{"compound": "amorphous InGaO_x (In/Ga = 1/2)", "system": "O atom (bonded to 3 Ga; 2.42 Å from the defect) at an O vacancy (charge +2; the missing O was bonded to 4 Ga; nearest metals Ga at 2.1 Å, Ga at 2.1 Å, Ga at 2.1 Å, Ga at 2.2 Å and Ga at 3.3 Å)", "method": "HSE06 on r2SCAN geometries", "remark": "such values missed their lab check; a learned potential made the glass", "¹⁷O quadrupole coupling constant (C_Q) [MHz]": 6.76}